Calculated properties

* Zn4Se2STe (space group Pm), neutral Te-on-Se antisite defect (site 1 of 2), 32-atom cell, from the pure elements: r2SCAN+D4 (remark: doubtful: it includes the strain energy of another functional's geometry) formation enthalpy 0.70 eV
* mercury zinc sulfide HgZnS2 (space group P3m1): DFT (PBEsol) hole conductivity effective mass (directional harmonic mean) 0.171 m_e, Voigt–Reuss–Hill shear modulus 22.30 GPa, Young's modulus E in the Hill approximation 60.16 GPa, second-order elastic constant C11 90.60 GPa, second-order elastic constant C12 50.19 GPa